compound & symmetry & method & remark & result \\
\hline
SnGeAs2 & I-42d & PET-OMat-S (machine-learned potential) & doubtful: it relaxed to a cell whose proportions differ from the given one's by over 8% & second-order elastic constant C11 89.69 GPa; second-order elastic constant C12 60.04 GPa; second-order elastic constant C13 20.07 GPa; second-order elastic constant C33 28.10 GPa; second-order elastic constant C44 5.93 GPa \\
SnC₁₂Si & R3m & PET-OMat-S (machine-learned potential) & - & second-order elastic constant C11 585.5 GPa; second-order elastic constant C12 87.95 GPa; second-order elastic constant C13 39.55 GPa; second-order elastic constant C33 85.13 GPa; second-order elastic constant C44 -626.3 GPa \\
Ba₄GeBr₁₀ & I4/m & PET-OMat-S (machine-learned potential) & - & second-order elastic constant C11 43.38 GPa; second-order elastic constant C12 18.20 GPa; second-order elastic constant C13 14.80 GPa; second-order elastic constant C33 48.02 GPa; second-order elastic constant C44 -5.57 GPa \\
HfTiF₆ & Fm-3m & r2SCAN & doubtful: the cell is unstable against strain in DFT & second-order elastic constant C11 -180.3 GPa; second-order elastic constant C12 215.2 GPa; second-order elastic constant C44 -1.59 GPa \\
Ba2LaTaO6 & R-3 & PBEsol & doubtful: the cell is unstable against strain in DFT & second-order elastic constant C11 167.5 GPa; second-order elastic constant C12 156.5 GPa; second-order elastic constant C13 92.58 GPa; second-order elastic constant C33 176.6 GPa; second-order elastic constant C44 -17.22 GPa \\
Cu₂TiF₆ & P-31m & r2SCAN & doubtful: the cell is unstable against strain in DFT & second-order elastic constant C11 110.6 GPa; second-order elastic constant C12 89.39 GPa; second-order elastic constant C13 93.60 GPa; second-order elastic constant C33 130.2 GPa; second-order elastic constant C44 -16.64 GPa \\
HfW₂S₈ & P-3m1 & PET-OMAD-S+D3(BJ) (machine-learned potential) & - & second-order elastic constant C11 70.83 GPa; second-order elastic constant C12 64.53 GPa; second-order elastic constant C13 22.75 GPa; second-order elastic constant C33 29.69 GPa; second-order elastic constant C44 14.56 GPa \\
Sb₄GaAs₅ & I-4 & PET-OMat-S (machine-learned potential) & - & second-order elastic constant C11 17.27 GPa; second-order elastic constant C12 52.71 GPa; second-order elastic constant C13 24.10 GPa; second-order elastic constant C33 68.20 GPa; second-order elastic constant C44 11.55 GPa \\